Calculated properties

L12 AuCu3 (space group Pm-3m) by RPBE => electronic density of states near the Fermi level (within about 0.4 eV) 0.291 states/eV per atom
K₂PdH₄ (potassium palladium hydride) (space group I4/mmm, #139) by GGA-PBE => electronic density of states near the Fermi level (within about 0.4 eV) 0.193 states/eV per atom
α-GeTe (space group R3m, #160), neutral Ge_Te, Te-rich environment, 32 atoms per supercell by MACE-MPA-0 (machine-learned potential) => energy of formation 1.49 eV
layered LiTiO2 (space group R-3m), Bi substituting for Ti, 14.3% Bi by GGA-PBEsol (remark: doubtful) => electronic density of states near the Fermi level (within about 0.4 eV) 0.426 states/eV per atom
intermetallic YSc (space group P6̄m2, #187) by AM05 => electronic density of states near the Fermi level (within about 0.2 eV) 1.954 states/eV per atom, average band velocity magnitude at EF 2.372 10⁵ m/s
PtS2, Al substituting for Pt in a sheet, 25% Al by GGA-PBEsol (remark: doubtful: the moment doesn't fit the electron count, so bands are partly filled on this k-mesh) => theoretical largest gap near EF 1.360 eV, theoretical energy gap between occupied and unoccupied states 0.000 eV
intermetallic NiAl₅ (space group C2/m, #12), +4.5% biaxial strain in the (001) plane ({111} of the parent cubic lattice) by WC => electronic density of states near the Fermi level (within about 0.4 eV) 0.413 states/eV per atom
intermetallic RbKBa₆ (space group P6̄m2, #187) by GGA-PBEsol => ρ 3.129 g/cm^3, nearest-neighbor distance averaged over all atoms 4.365 angstrom, lattice parameter a 8.892 angstrom, c-axis lattice parameter 7.353 angstrom, average distance from K to its 12 nearest neighbors 4.482 angstrom, average distance from Rb to its 12 nearest neighbors 4.485 angstrom
Ti3C2Ge (space group P63/mmc), Zr substituting for Ti (3-fold site), 16.7% Zr by r²SCAN => electronic density of states near the Fermi level (within about 0.4 eV) 0.298 states/eV per atom
tetragonal S₂Si(110) surface, 8.0 Å slab by GGA-PBE => nearest-neighbor distance averaged over all atoms 2.080 angstrom, slab thickness between the outermost nuclei 7.840 angstrom, minimum distance between any two atoms 1.952 angstrom
LiBaPdH₃ (lithium barium palladium hydride) (space group P6₃/mmc, #194) by GGA-PBEsol => theoretical energy band gap 1.24 eV
CsCd4As3 (space group R-3m) by r²SCAN => electronic density of states near the Fermi level (within about 0.2 eV) 0.035 states/eV per atom
Ta₂Nb₃N₅ (tantalum niobium nitride) (space group P6̄m2, #187), neutral V_N (site 3 of 3), 40-atom host supercell by GGA-PBE => electronic density of states near the Fermi level (within about 0.4 eV) 0.218 states/eV per atom
PdAs₂ (palladium arsenide) (space group I4/mmm, #139), 2D slab, 5 ML by LDA (remark: doubtful) => electronic density of states near the Fermi level (within about 0.2 eV) 0.417 states/eV per atom
PtS₇SeSn₃ (space group R3m, #160), As_Se, 1/4 substitution by r²SCAN => net magnetic moment of the simulation cell (spin only) 1 μ_B, highest spin magnetic moment among all atomic sites 0.330 μ_B
Ga₂AlP₃ (gallium aluminum phosphide) (space group Cc, #9) by r²SCAN => E_f -0.59 eV/atom